At the r2SCAN+rVV10 level, the reaction HfCp(OMe)3 → C8H13HfO3* + H* (by C-H scission; HfCp(OMe)3 = (cyclopentadienyl)trimethoxohafnium) at a full inhibitor layer of aniline (bound by aniline → C6H6N* + ½ H2; 2.0 per nm²) on clean (110) facet of W (slab cell with a surface area of 1.48 nm²) shows a Bader partial charge on the reacting W atom in the transition-state structure of 0.23 e, a Bader partial charge on the reacting C atom in the transition-state structure of -0.33 e and a Bader partial charge on the reacting H atom in the transition-state structure of -0.09 e.